Relaxed structures from a DFT study of Nb on Si's site at the Si core of the basal 90° Shockley partial in SiC (P63mc)

They can include metastable forms and reference structures, such as a clean host or a free molecule. Learned potentials proposed many of the starting structures, and made any amorphous part.

The defect in the dipole's cell (C448NbSi447, charge +2, net moment 1 μB), relaxed in r2SCAN:
896
Lattice="19.5527 -20.1928 -1.5565 17.7566 20.1928 1.5522 0 0 12.3107" pbc="T T T"
Si 8.975 -2.386 -0.185
C 8.891 -5.504 -0.063
C 17.579 -17.965 -0.012
Si 19.374 -17.34 -0.008
C 19.454 -15.448 -0.01
Si 15.94 -14.794 -0.011
Si 21.245 -14.823 -0.011
C 15.969 -12.906 -0.011
C 21.283 -12.92 -0.013
Si 14.206 -12.274 -0.011
Si 19.512 -12.288 -0.011
Si 24.853 -12.311 -0.02
C 14.203 -10.403 -0.012
C 19.52 -10.396 -0.011
C 24.866 -10.395 -0.015
Si 12.428 -9.789 -0.014
Si 17.741 -9.766 -0.011
Si 23.083 -9.758 -0.012
Si 28.435 -9.767 -0.017
C 12.411 -7.917 -0.019
C 17.719 -7.873 -0.01
C 23.075 -7.843 -0.01
C 28.447 -7.828 -0.01
Si 8.884 -7.352 -0.035
Si 14.169 -7.283 -0.012
Si 19.486 -7.242 -0.009
Si 24.855 -7.205 -0.008
Si 30.248 -7.223 -0.013
C 14.129 -5.406 -0.009
C 19.433 -5.351 -0.008
C 24.824 -5.283 -0.005
C 30.282 -5.306 -0.012
Si 10.645 -4.887 -0.019
Si 5.412 -4.811 -0.021
Si 15.871 -4.749 -0.006
Si 21.193 -4.707 -0.008
Si 32.108 -4.703 -0.006
Si 26.607 -4.645 0.04
C 10.653 -3.056 -0.009
C 5.494 -2.925 -0.018
C 15.771 -2.857 0.001
C 21.076 -2.809 -0.009
C 32.214 -2.796 -0.001
Si 13.985 -2.254 0.003
Si 3.795 -2.237 0.011
Si 19.252 -2.197 -0.004
Si 24.581 -2.102 0.019
Si 30.453 -2.13 -0.013
C 13.783 -0.366 0.028
C 19.048 -0.311 -0.001
C 36.01 -0.304 -0.002
C 4.056 -0.344 0.072
Si 5.935 0.244 0.123
Si 11.988 0.229 0.071
C 26.492 -2.691 0.169
Si 27.145 0.562 0.388
Si 9.405 0.204 1.201
C 8.074 -3.027 1.363
Si 25.044 0.543 1.418
C 8.966 2.096 1.413
C 20.232 -17.979 1.534
C 22.119 -15.465 1.529
C 16.805 -15.433 1.528
Si 23.921 -14.851 1.522
Si 18.586 -14.807 1.528
C 13.324 -12.885 1.528
C 18.622 -12.912 1.527
C 23.953 -12.937 1.521
Si 16.856 -12.281 1.527
Si 22.178 -12.295 1.525
C 11.548 -10.411 1.526
C 16.859 -10.399 1.527
C 22.191 -10.393 1.527
C 27.54 -10.407 1.521
Si 9.772 -9.805 1.524
Si 15.083 -9.776 1.527
Si 20.407 -9.763 1.528
Si 25.761 -9.758 1.525
C 9.765 -7.943 1.511
C 15.062 -7.894 1.526
C 20.39 -7.861 1.529
C 25.763 -7.83 1.528
Si 11.529 -7.324 1.526
Si 16.822 -7.257 1.529
Si 22.164 -7.228 1.53
Si 27.551 -7.197 1.534
C 6.259 -5.455 1.516
C 11.509 -5.464 1.529
C 16.77 -5.372 1.532
C 22.115 -5.329 1.531
C 27.56 -5.265 1.544
Si 8.031 -4.876 1.457
Si 13.24 -4.787 1.529
Si 18.521 -4.727 1.532
Si 23.882 -4.677 1.536
Si 29.396 -4.67 1.531
C 2.894 -2.87 1.542
C 13.166 -2.897 1.542
C 18.408 -2.832 1.536
C 23.755 -2.778 1.543
C 29.468 -2.765 1.528
Si 6.376 -2.357 1.526
Si 11.395 -2.311 1.526
Si 16.603 -2.216 1.542
Si 21.914 -2.173 1.538
Si 33.146 -2.18 1.538
C 21.679 -0.29 1.535
C 33.358 -0.284 1.51
Si 19.877 0.333 1.543
Si 35.171 0.339 1.53
Si 29.936 0.398 1.516
C 19.717 2.223 1.544
Si 5.184 2.797 1.544
Si 10.751 2.757 1.515
Si 16.148 2.823 1.546
Si 21.455 2.874 1.543
Si 31.862 2.897 1.543
C 5.248 4.699 1.535
C 10.687 4.66 1.531
C 16.065 4.713 1.543
C 21.391 4.754 1.547
C 31.919 4.777 1.543
Si 7.057 5.307 1.508
Si 12.468 5.314 1.539
Si 17.833 5.357 1.543
Si 28.425 5.462 1.548
C 7.077 7.231 1.526
C 12.443 7.226 1.54
C 17.798 7.251 1.543
C 23.116 7.287 1.548
C 28.425 7.321 1.543
Si 10.655 7.85 1.537
Si 16.012 7.869 1.543
Si 21.338 7.892 1.545
Si 26.65 7.92 1.548
C 10.659 9.772 1.541
C 16.009 9.764 1.544
C 21.329 9.767 1.543
C 26.644 9.777 1.538
Si 14.232 10.398 1.544
Si 19.558 10.398 1.544
Si 24.867 10.386 1.54
C 14.256 12.306 1.547
C 19.574 12.288 1.545
C 24.867 12.251 1.535
Si 16.047 12.926 1.547
Si 21.35 12.9 1.542
C 21.393 14.781 1.543
Si 27.684 -2.092 1.644
C 11.154 -0.421 1.592
C 1.347 -0.316 1.552
C 16.388 -0.331 1.56
Si 3.157 0.304 1.568
Si 14.564 0.285 1.584
C 3.354 2.195 1.552
C 14.379 2.178 1.55
C 30.083 2.283 1.556
C 24.905 2.39 1.551
Si 26.654 3.006 1.602
C 26.662 4.85 1.573
Si 23.138 5.414 1.553
C 16.104 14.822 1.55
Si 17.901 15.449 1.55
C 18.014 17.346 1.557
Si 16.27 17.992 1.555
C 28.159 -0.239 1.72
C 6.747 -0.521 1.758
C 8.278 -0.526 2.472
Si 8.809 -2.357 2.906
Si 8.883 -7.338 3.046
C 8.879 -5.479 3.02
Si 10.618 -4.831 3.049
Si 24.672 -2.121 3.046
C 30.799 -0.253 3.021
C 24.401 -0.238 3.004
Si 7.942 2.719 2.971
C 7.954 4.643 3.026
C 17.574 -17.964 3.067
Si 19.371 -17.339 3.07
C 19.452 -15.447 3.068
Si 15.95 -14.781 3.068
Si 21.243 -14.821 3.066
C 15.975 -12.899 3.068
C 21.282 -12.919 3.065
Si 14.208 -12.276 3.069
Si 19.511 -12.287 3.066
Si 24.855 -12.313 3.058
C 14.206 -10.406 3.067
C 19.519 -10.395 3.067
C 24.867 -10.398 3.063
Si 12.431 -9.794 3.065
Si 17.74 -9.767 3.067
Si 23.084 -9.758 3.066
Si 28.435 -9.766 3.063
C 12.417 -7.927 3.06
C 17.718 -7.875 3.068
C 23.076 -7.843 3.067
C 28.445 -7.831 3.072
Si 14.171 -7.284 3.063
Si 19.486 -7.243 3.069
Si 24.857 -7.203 3.068
Si 30.241 -7.216 3.075
C 14.132 -5.407 3.064
C 19.432 -5.352 3.071
C 24.832 -5.285 3.067
C 30.268 -5.293 3.083
Si 5.413 -4.817 3.065
Si 15.87 -4.747 3.071
Si 21.192 -4.71 3.071
Si 32.098 -4.705 3.075
Si 26.621 -4.63 3.076
C 5.5 -2.939 3.073
C 10.576 -2.937 3.056
C 15.767 -2.854 3.078
C 21.071 -2.815 3.075
C 32.19 -2.804 3.08
C 26.574 -2.69 3.083
Si 3.791 -2.247 3.081
Si 13.975 -2.248 3.085
Si 19.251 -2.199 3.077
Si 30.423 -2.125 3.075
C 13.696 -0.366 3.14
C 3.974 -0.349 3.111
C 19.042 -0.315 3.077
C 36.004 -0.303 3.078
Si 5.769 0.241 3.146
Si 0.512 0.323 3.095
Si 17.238 0.313 3.088
Si 22.535 0.367 3.052
Si 32.568 0.368 3.059
C 6.069 2.132 3.067
C 11.66 2.12 3.086
C 17.066 2.205 3.083
C 22.349 2.25 3.082
C 32.707 2.255 3.079
C 27.523 2.377 3.146
Si 2.491 2.832 3.093
Si 13.449 2.782 3.09
Si 18.816 2.847 3.08
Si 24.06 2.94 3.102
Si 34.49 2.874 3.078
Si 29.278 3.002 3.089
C 13.375 4.681 3.08
C 18.738 4.732 3.082
C 24.027 4.804 3.101
C 29.298 4.847 3.083
Si 9.758 5.277 3.065
Si 15.154 5.335 3.082
Si 20.494 5.379 3.084
Si 31.07 5.438 3.082
Si 25.777 5.452 3.107
C 9.758 7.208 3.075
C 15.122 7.238 3.082
C 20.462 7.265 3.083
C 25.768 7.313 3.091
Si 7.978 7.86 3.069
Si 13.333 7.857 3.082
Si 18.681 7.88 3.082
Si 23.992 7.91 3.086
Si 29.31 7.921 3.082
C 13.334 9.765 3.083
C 18.673 9.766 3.082
C 23.984 9.772 3.08
Si 11.557 10.411 3.082
Si 16.9 10.398 3.083
Si 22.211 10.394 3.081
C 11.575 12.336 3.088
C 16.923 12.296 3.085
C 22.219 12.272 3.08
Si 13.376 12.942 3.086
Si 18.704 12.918 3.084
Si 23.992 12.87 3.074
C 13.424 14.845 3.09
C 18.759 14.808 3.087
Si 20.545 15.428 3.085
Si 15.237 15.462 3.09
C 15.347 17.363 3.095
Si 18.92 17.979 3.096
Si 11.817 0.22 3.187
Si 27.856 0.577 3.423
Si 8.34 0.214 4.293
C 8.059 -3.006 4.496
Si 29.993 0.542 4.497
C 8.795 2.082 4.503
C 20.231 -17.977 4.608
Si 22.04 -17.357 4.611
C 22.119 -15.463 4.604
C 16.803 -15.435 4.607
Si 18.585 -14.808 4.608
Si 23.92 -14.849 4.597
C 13.321 -12.891 4.608
C 18.622 -12.913 4.606
C 23.953 -12.937 4.597
Si 16.856 -12.28 4.607
Si 22.178 -12.295 4.602
C 11.549 -10.412 4.604
C 16.858 -10.398 4.607
C 22.191 -10.393 4.604
C 27.539 -10.409 4.599
Si 9.773 -9.806 4.599
Si 15.083 -9.775 4.605
Si 20.408 -9.762 4.606
Si 25.761 -9.757 4.602
C 9.766 -7.945 4.584
C 15.061 -7.892 4.604
C 20.392 -7.859 4.607
C 25.761 -7.829 4.607
Si 11.528 -7.322 4.59
Si 16.821 -7.257 4.607
Si 22.167 -7.225 4.607
Si 27.546 -7.188 4.611
C 6.26 -5.462 4.597
C 11.507 -5.459 4.582
C 16.769 -5.372 4.609
C 22.124 -5.324 4.608
C 27.538 -5.247 4.622
Si 8.023 -4.867 4.556
Si 13.246 -4.798 4.604
Si 18.52 -4.728 4.61
Si 23.899 -4.672 4.606
Si 29.345 -4.618 4.608
C 2.898 -2.865 4.622
C 13.18 -2.919 4.613
C 18.404 -2.834 4.613
C 23.809 -2.764 4.6
C 29.343 -2.636 4.605
Si 11.414 -2.364 4.626
Si 6.38 -2.298 4.609
Si 16.603 -2.217 4.617
Si 21.94 -2.174 4.604
Si 33.14 -2.18 4.61
C 1.363 -0.316 4.642
C 16.4 -0.331 4.624
C 21.697 -0.292 4.586
C 33.359 -0.285 4.608
Si 14.589 0.287 4.641
Si 19.882 0.332 4.606
Si 35.168 0.339 4.618
Si 25.11 0.4 4.59
C 3.368 2.19 4.635
C 14.394 2.18 4.623
C 19.717 2.222 4.618
C 24.955 2.289 4.63
C 30.133 2.383 4.623
Si 10.681 2.684 4.599
Si 5.204 2.783 4.628
Si 16.155 2.826 4.621
Si 21.454 2.872 4.618
Si 31.895 2.939 4.62
C 10.653 4.62 4.61
C 5.256 4.689 4.615
C 16.069 4.714 4.62
C 21.39 4.753 4.622
C 26.661 4.835 4.648
C 31.937 4.805 4.62
Si 7.064 5.294 4.588
Si 12.45 5.294 4.616
Si 17.835 5.359 4.62
Si 23.135 5.423 4.628
Si 28.425 5.452 4.631
C 7.08 7.223 4.604
C 12.435 7.215 4.618
C 17.799 7.252 4.621
C 23.114 7.292 4.625
C 28.425 7.314 4.623
Si 10.653 7.851 4.614
Si 16.013 7.869 4.62
Si 21.337 7.894 4.622
Si 26.651 7.918 4.627
C 10.658 9.771 4.619
C 16.009 9.764 4.621
C 21.328 9.769 4.62
C 26.644 9.775 4.616
Si 14.233 10.4 4.621
Si 19.558 10.398 4.621
Si 24.869 10.388 4.617
C 14.257 12.308 4.624
C 19.574 12.287 4.622
C 24.868 12.256 4.612
Si 16.047 12.927 4.624
Si 21.349 12.899 4.62
C 16.104 14.823 4.627
C 21.393 14.779 4.622
Si 17.902 15.45 4.628
C 18.013 17.349 4.635
Si 16.268 17.993 4.633
Si 27.393 -2.073 4.666
C 6.595 -0.402 4.688
Si 3.185 0.299 4.668
Si 26.662 2.983 4.673
C 11.023 -0.534 4.836
C 26.898 -0.233 4.776
C 9.482 -0.554 5.513
Si 8.975 -2.386 5.971
C 17.579 -17.965 6.143
Si 19.375 -17.34 6.147
C 19.454 -15.448 6.146
Si 15.941 -14.793 6.145
Si 21.245 -14.823 6.144
C 15.969 -12.906 6.145
C 21.283 -12.92 6.142
Si 14.206 -12.274 6.145
Si 19.512 -12.288 6.144
Si 24.853 -12.311 6.135
C 14.203 -10.403 6.143
C 19.52 -10.396 6.144
C 24.865 -10.397 6.141
Si 12.428 -9.79 6.142
Si 17.741 -9.766 6.145
Si 23.083 -9.757 6.143
Si 28.435 -9.767 6.139
C 12.411 -7.918 6.137
C 17.719 -7.874 6.145
C 23.076 -7.843 6.146
C 28.445 -7.833 6.145
Si 8.884 -7.352 6.121
Si 14.169 -7.283 6.144
Si 19.486 -7.242 6.146
Si 24.856 -7.203 6.146
Si 30.241 -7.216 6.137
C 8.891 -5.504 6.093
C 14.128 -5.407 6.147
C 19.433 -5.351 6.147
C 30.267 -5.293 6.133
Si 10.645 -4.887 6.136
Si 5.413 -4.811 6.134
Si 15.87 -4.749 6.149
Si 21.194 -4.708 6.145
Si 32.093 -4.698 6.142
C 10.653 -3.056 6.146
C 5.494 -2.925 6.137
C 21.076 -2.811 6.141
C 32.174 -2.788 6.138
Si 19.253 -2.198 6.148
Si 30.392 -2.12 6.123
C 24.255 -0.257 6.106
C 30.643 -0.225 6.085
Si 22.485 0.363 6.132
Si 32.514 0.374 6.129
C 11.687 2.121 6.142
Si 7.953 2.723 6.09
C 7.957 4.646 6.125
Si 9.758 5.281 6.144
Si 7.978 7.86 6.146
C 24.83 -5.284 6.151
Si 26.619 -4.63 6.178
C 15.77 -2.858 6.156
C 26.569 -2.689 6.231
Si 13.984 -2.254 6.159
Si 3.796 -2.237 6.166
Si 24.64 -2.121 6.164
C 13.782 -0.367 6.183
C 4.057 -0.344 6.227
C 19.05 -0.313 6.152
C 36.012 -0.304 6.15
Si 11.988 0.229 6.226
Si 0.506 0.325 6.168
Si 17.231 0.313 6.166
C 6.099 2.142 6.184
C 17.064 2.204 6.163
C 22.344 2.25 6.154
C 32.697 2.255 6.157
C 27.511 2.356 6.226
Si 13.461 2.794 6.153
Si 18.816 2.845 6.159
Si 24.059 2.943 6.152
Si 34.487 2.871 6.159
Si 29.269 2.955 6.179
C 13.38 4.688 6.156
C 18.737 4.73 6.159
C 24.026 4.804 6.16
C 29.292 4.819 6.17
Si 15.157 5.338 6.157
Si 20.494 5.378 6.16
Si 25.779 5.448 6.181
Si 31.064 5.428 6.161
C 9.758 7.21 6.152
C 15.123 7.24 6.158
C 20.462 7.264 6.161
C 25.769 7.31 6.168
Si 13.334 7.856 6.156
Si 18.681 7.88 6.16
Si 23.992 7.909 6.163
Si 29.31 7.922 6.16
C 13.335 9.763 6.158
C 18.673 9.766 6.16
C 23.984 9.771 6.157
Si 11.558 10.408 6.158
Si 16.901 10.397 6.16
Si 22.211 10.393 6.159
C 11.578 12.329 6.162
C 16.923 12.296 6.162
C 22.219 12.271 6.158
Si 13.376 12.941 6.163
Si 18.705 12.918 6.162
Si 23.993 12.868 6.153
C 13.424 14.845 6.166
C 18.76 14.808 6.164
Si 20.546 15.43 6.163
Si 15.236 15.462 6.166
C 15.343 17.363 6.17
Si 18.924 17.98 6.175
Si 5.935 0.244 6.279
Si 27.179 0.552 6.505
Si 9.405 0.204 7.357
C 8.074 -3.027 7.518
Si 8.031 -4.876 7.613
Si 25.052 0.545 7.578
C 8.966 2.096 7.568
C 20.232 -17.979 7.689
C 22.12 -15.465 7.685
C 16.805 -15.434 7.683
Si 23.921 -14.851 7.677
Si 18.586 -14.807 7.683
C 13.324 -12.886 7.684
C 18.622 -12.912 7.683
C 23.953 -12.937 7.677
Si 16.856 -12.281 7.683
Si 22.178 -12.296 7.681
C 11.548 -10.412 7.682
C 16.859 -10.399 7.683
C 22.191 -10.393 7.682
C 27.541 -10.407 7.678
Si 9.772 -9.805 7.679
Si 15.083 -9.776 7.683
Si 20.407 -9.763 7.683
Si 25.761 -9.759 7.679
C 9.765 -7.943 7.667
C 15.062 -7.894 7.681
C 20.39 -7.862 7.685
C 25.763 -7.831 7.684
Si 11.529 -7.324 7.681
Si 16.821 -7.257 7.684
Si 22.163 -7.229 7.684
Si 27.551 -7.2 7.687
C 6.259 -5.455 7.671
C 11.509 -5.464 7.684
C 16.77 -5.372 7.687
C 22.115 -5.33 7.686
C 27.561 -5.269 7.697
Si 13.24 -4.787 7.685
Si 18.521 -4.727 7.687
Si 23.882 -4.679 7.684
Si 29.396 -4.671 7.686
C 2.894 -2.87 7.697
C 13.166 -2.897 7.697
C 18.407 -2.833 7.689
C 23.756 -2.779 7.679
C 29.469 -2.766 7.691
Si 6.376 -2.357 7.682
Si 11.395 -2.311 7.681
Si 16.602 -2.217 7.696
Si 21.917 -2.175 7.682
Si 33.147 -2.18 7.673
Si 27.679 -2.102 7.714
C 11.154 -0.421 7.748
C 1.347 -0.316 7.707
C 16.388 -0.331 7.713
C 21.688 -0.291 7.68
C 33.363 -0.284 7.659
Si 3.157 0.304 7.723
Si 14.564 0.285 7.738
Si 19.879 0.333 7.692
Si 35.172 0.339 7.682
Si 29.936 0.401 7.677
C 3.354 2.195 7.707
C 14.379 2.178 7.705
C 19.719 2.223 7.696
C 30.082 2.285 7.714
C 24.909 2.387 7.711
Si 5.184 2.797 7.7
Si 10.751 2.757 7.671
Si 16.147 2.823 7.701
Si 21.456 2.874 7.694
Si 31.862 2.897 7.701
C 5.248 4.699 7.691
C 10.687 4.66 7.686
C 16.065 4.713 7.698
C 21.392 4.754 7.699
C 26.663 4.845 7.731
C 31.919 4.777 7.7
Si 7.057 5.307 7.664
Si 12.468 5.314 7.695
Si 17.833 5.357 7.698
Si 23.139 5.414 7.704
Si 28.425 5.461 7.705
C 7.077 7.231 7.682
C 12.443 7.226 7.696
C 17.797 7.251 7.698
C 23.117 7.287 7.701
C 28.425 7.32 7.699
Si 10.655 7.85 7.692
Si 16.012 7.869 7.698
Si 21.339 7.892 7.699
Si 26.65 7.92 7.704
C 10.659 9.77 7.696
C 16.009 9.764 7.699
C 21.329 9.767 7.698
C 26.644 9.777 7.694
Si 14.233 10.397 7.698
Si 19.559 10.397 7.699
Si 24.867 10.386 7.695
C 14.257 12.305 7.7
C 19.575 12.287 7.7
C 24.867 12.251 7.691
Si 16.047 12.926 7.701
Si 21.35 12.9 7.697
C 16.104 14.821 7.702
C 21.393 14.781 7.699
Si 17.902 15.448 7.704
C 18.015 17.346 7.709
Si 16.271 17.992 7.705
Si 26.658 2.999 7.757
C 6.746 -0.522 7.914
C 28.144 -0.244 7.87
C 8.278 -0.526 8.627
C 26.499 -2.708 9.146
Si 8.809 -2.357 9.061
Si 7.942 2.719 9.127
C 17.575 -17.965 9.222
Si 19.371 -17.339 9.225
C 19.452 -15.448 9.223
Si 15.949 -14.783 9.223
Si 21.243 -14.822 9.222
C 15.974 -12.9 9.223
C 21.281 -12.919 9.22
Si 14.208 -12.276 9.224
Si 19.511 -12.288 9.222
Si 24.855 -12.313 9.213
C 14.206 -10.406 9.222
C 19.519 -10.396 9.222
C 24.867 -10.396 9.219
Si 12.431 -9.794 9.22
Si 17.74 -9.767 9.222
Si 23.083 -9.759 9.221
Si 28.435 -9.766 9.219
C 12.417 -7.928 9.215
C 17.718 -7.875 9.223
C 23.075 -7.845 9.223
C 28.447 -7.828 9.228
Si 8.883 -7.338 9.201
Si 14.172 -7.284 9.219
Si 19.485 -7.243 9.224
Si 24.854 -7.209 9.222
Si 30.248 -7.224 9.225
C 8.879 -5.48 9.175
C 14.132 -5.407 9.22
C 19.431 -5.352 9.226
C 24.824 -5.29 9.224
C 30.284 -5.308 9.227
Si 5.413 -4.817 9.22
Si 10.618 -4.831 9.205
Si 15.87 -4.747 9.226
Si 21.191 -4.709 9.224
Si 26.607 -4.653 9.212
Si 32.114 -4.71 9.223
C 5.499 -2.939 9.228
C 10.575 -2.937 9.212
C 15.768 -2.854 9.233
C 21.072 -2.814 9.223
C 32.232 -2.812 9.218
Si 3.79 -2.247 9.236
Si 13.976 -2.248 9.241
Si 19.251 -2.198 9.228
Si 24.623 -2.111 9.19
Si 30.486 -2.135 9.208
C 19.042 -0.314 9.227
C 30.812 -0.258 9.17
C 36.005 -0.303 9.231
C 24.385 -0.229 9.159
Si 0.512 0.323 9.249
Si 17.238 0.313 9.241
Si 22.52 0.372 9.203
Si 32.573 0.364 9.209
C 6.068 2.132 9.223
C 11.66 2.12 9.242
C 17.066 2.205 9.237
C 22.343 2.254 9.235
C 32.709 2.252 9.233
Si 2.491 2.832 9.248
Si 13.449 2.782 9.245
Si 18.816 2.848 9.234
Si 34.49 2.873 9.233
Si 29.28 2.999 9.25
C 7.954 4.643 9.181
C 13.375 4.681 9.236
C 18.738 4.732 9.236
C 29.297 4.845 9.24
Si 9.758 5.277 9.22
Si 15.154 5.335 9.238
Si 20.494 5.38 9.237
Si 31.07 5.436 9.238
C 9.758 7.208 9.23
C 15.122 7.238 9.237
C 20.462 7.265 9.238
C 25.768 7.312 9.246
Si 7.978 7.86 9.224
Si 13.333 7.857 9.237
Si 18.681 7.88 9.237
Si 23.991 7.909 9.241
Si 29.31 7.921 9.238
C 13.334 9.764 9.238
C 18.673 9.766 9.237
C 23.984 9.772 9.235
Si 11.557 10.411 9.234
Si 16.9 10.398 9.238
Si 22.211 10.393 9.236
C 11.575 12.336 9.236
C 16.923 12.296 9.239
C 22.219 12.272 9.236
Si 13.376 12.942 9.236
Si 18.704 12.918 9.239
Si 23.992 12.87 9.229
C 13.424 14.845 9.235
C 18.759 14.808 9.242
Si 20.545 15.428 9.24
Si 15.237 15.462 9.24
C 15.348 17.363 9.239
Si 18.92 17.979 9.25
C 13.697 -0.366 9.295
C 3.974 -0.349 9.266
Si 5.768 0.241 9.302
Si 11.817 0.22 9.343
C 27.525 2.371 9.309
Si 24.052 2.95 9.255
C 24.024 4.81 9.253
Si 25.777 5.452 9.262
Si 27.856 0.564 9.593
Si 8.34 0.214 10.449
Si 29.985 0.52 10.642
C 9.766 -7.945 10.739
Si 11.528 -7.322 10.745
C 11.507 -5.459 10.738
Si 8.023 -4.867 10.712
C 8.059 -3.006 10.651
C 21.682 -0.289 10.738
C 8.795 2.082 10.658
Si 7.064 5.293 10.743
C 20.23 -17.977 10.764
Si 22.04 -17.358 10.767
C 22.119 -15.463 10.759
C 16.803 -15.436 10.762
Si 18.585 -14.808 10.763
Si 23.92 -14.849 10.752
C 13.321 -12.892 10.763
C 18.622 -12.913 10.761
C 23.953 -12.936 10.752
Si 16.856 -12.281 10.762
Si 22.178 -12.296 10.758
C 11.549 -10.412 10.759
C 16.858 -10.399 10.762
C 22.19 -10.393 10.76
C 27.54 -10.408 10.754
Si 9.773 -9.806 10.754
Si 15.083 -9.775 10.761
Si 20.407 -9.762 10.761
Si 25.762 -9.757 10.758
C 15.061 -7.892 10.76
C 20.391 -7.86 10.762
C 25.765 -7.822 10.762
Si 16.821 -7.257 10.762
Si 22.165 -7.226 10.762
Si 27.552 -7.186 10.767
C 6.259 -5.462 10.753
C 16.769 -5.372 10.765
C 22.121 -5.324 10.763
C 27.551 -5.207 10.776
Si 13.247 -4.798 10.759
Si 18.52 -4.727 10.765
Si 23.891 -4.672 10.761
Si 29.405 -4.643 10.762
C 2.897 -2.865 10.777
C 13.181 -2.918 10.769
C 18.406 -2.833 10.768
C 23.792 -2.763 10.754
C 29.534 -2.706 10.755
Si 11.414 -2.364 10.781
Si 6.379 -2.298 10.764
Si 16.604 -2.217 10.772
Si 21.923 -2.171 10.758
Si 33.157 -2.182 10.764
Nb 27.475 -2.086 10.82
C 6.595 -0.402 10.844
C 1.361 -0.316 10.798
C 16.402 -0.331 10.779
C 33.365 -0.287 10.762
Si 3.184 0.299 10.823
Si 14.59 0.287 10.796
Si 19.874 0.333 10.759
Si 35.17 0.339 10.772
Si 25.041 0.439 10.758
C 3.368 2.19 10.791
C 14.395 2.18 10.778
C 19.712 2.223 10.772
C 24.931 2.313 10.788
C 30.133 2.371 10.778
Si 10.681 2.684 10.754
Si 5.204 2.783 10.783
Si 16.155 2.826 10.776
Si 21.448 2.875 10.774
Si 31.893 2.932 10.775
Si 26.654 2.979 10.833
C 10.654 4.62 10.765
C 5.256 4.689 10.771
C 16.07 4.714 10.775
C 21.388 4.755 10.777
C 26.658 4.832 10.804
C 31.936 4.801 10.775
Si 12.451 5.294 10.772
Si 17.836 5.359 10.775
Si 23.132 5.426 10.783
Si 28.423 5.45 10.787
C 7.08 7.223 10.759
C 12.436 7.215 10.773
C 17.799 7.252 10.776
C 23.113 7.294 10.78
C 28.424 7.313 10.779
Si 10.653 7.851 10.769
Si 16.013 7.869 10.775
Si 21.336 7.895 10.777
Si 26.65 7.919 10.782
C 10.659 9.772 10.773
C 16.009 9.765 10.776
C 21.328 9.769 10.776
C 26.643 9.775 10.771
Si 14.233 10.4 10.775
Si 19.557 10.398 10.776
Si 24.868 10.388 10.773
C 14.256 12.309 10.777
C 19.573 12.287 10.778
C 24.868 12.256 10.767
Si 16.047 12.927 10.778
Si 21.349 12.899 10.776
C 16.103 14.823 10.779
C 21.392 14.78 10.777
Si 17.902 15.45 10.781
C 18.014 17.349 10.787
Si 16.269 17.993 10.784
C 11.024 -0.534 10.991
C 26.792 -0.154 10.95
C 9.483 -0.554 11.668
C 30.658 -0.233 12.24
Si 7.953 2.723 12.246
C 24.21 -0.248 12.267
Si 0.505 0.324 12.325
Si 17.231 0.313 12.322
Si 22.458 0.365 12.292
Si 32.516 0.371 12.282
C 6.099 2.142 12.339
C 11.687 2.121 12.297
C 17.063 2.205 12.318
C 22.333 2.254 12.31
C 32.699 2.252 12.312
Si 13.462 2.794 12.309
Si 18.815 2.845 12.315
Si 29.268 2.95 12.332
Si 34.487 2.87 12.314
Si 24.045 2.953 12.314
C 7.957 4.646 12.281
C 13.38 4.688 12.311
C 18.737 4.731 12.315
C 24.021 4.812 12.318
C 29.291 4.816 12.324
Si 9.759 5.281 12.3
Si 15.157 5.338 12.312
Si 20.494 5.379 12.317
Si 31.063 5.426 12.316
Si 25.776 5.45 12.335
C 9.759 7.211 12.307
C 15.124 7.239 12.313
C 20.462 7.264 12.317
C 25.768 7.311 12.322
Si 7.978 7.86 12.301
Si 13.335 7.856 12.311
Si 18.681 7.88 12.316
Si 23.991 7.909 12.319
Si 29.31 7.922 12.315
C 13.336 9.763 12.313
C 18.673 9.766 12.316
C 23.984 9.772 12.313
Si 11.56 10.407 12.313
Si 16.9 10.398 12.316
Si 22.211 10.393 12.314
C 11.581 12.326 12.317
C 16.922 12.297 12.317
C 22.219 12.271 12.313
Si 13.378 12.94 12.319
Si 18.704 12.918 12.317
Si 23.993 12.867 12.308
C 13.43 14.843 12.322
C 18.759 14.809 12.32
Si 20.545 15.431 12.319
Si 15.24 15.461 12.321
C 15.354 17.361 12.325
Si 18.922 17.98 12.331
C 27.51 2.358 12.383
